Cu₆CaAs₂ (P4/mmm), neutral Asᵢ, 36-atom host supercell / HSEsol / mean density of states in a window of roughly ±0.4 eV centred on EF 0.238 states/eV per atom
Hf2TaS5Te (P3m1), Ga substituting for Hf (6-fold site), 1 in 8 / SCAN+rVV10 / mean density of states in a window of roughly ±0.4 eV centred on EF 0.339 states/eV per atom
Ni₅Pd₂Co (R3m) / LDA / mean density of states in a window of roughly ±0.4 eV centred on EF 1.499 states/eV per atom / electron spin polarization in an energy window around EF -56.95 % / largest on-site spin moment 1.721 μB
Al₄W₂Sc (I4/mmm) / AM05 / mean density of states in a window of roughly ±0.4 eV centred on EF 0.465 states/eV per atom
Pd₄SrSi (Pmma), Ba_Sr, 1 out of 4 / r2SCAN / mean density of states in a window of roughly ±0.4 eV centred on EF 0.320 states/eV per atom
Al₂La₃Mg (P3̄m1) / HSE06 / mean density of states in a window of roughly ±0.4 eV centred on EF 0.545 states/eV per atom
Cu₂Co₅Ru (P6̄m2), Au_Cu, 12.5% Au-doped / PBEsol / mean density of states in a window of roughly ±0.4 eV centred on EF 1.015 states/eV per atom / electron spin polarization in an energy window around EF -33.91 % / total spin moment ms of the cell 31.46 μB / largest on-site spin moment 1.636 μB
CrCuSrAs₂ (I4̄m2) / r2SCAN+rVV10 / mean density of states in a window of roughly ±0.4 eV centred on EF 0.378 states/eV per atom / electron spin polarization in an energy window around EF 90.77 % / largest on-site spin moment 3.186 μB
Rh2In5 (C2/m) / PBEsol / mean density of states in a window of roughly ±0.4 eV centred on EF 0.338 states/eV per atom
Rh₃Y₂Ge (R3̄m), Ca_Y, 1 out of 8 / WC / mean density of states in a window of roughly ±0.4 eV centred on EF 0.541 states/eV per atom
Al₃NiCo₂ (P4/mmm), neutral V_Al (next to 4 Co and 4 Ni), 24-atom host supercell / r2SCAN / mean density of states in a window of roughly ±0.4 eV centred on EF 0.447 states/eV per atom
Al₂Ti₃HfC₂ (P3m1), neutral Cᵢ, 32-atom host supercell / PBEsol / mean density of states in a window of roughly ±0.4 eV centred on EF 0.413 states/eV per atom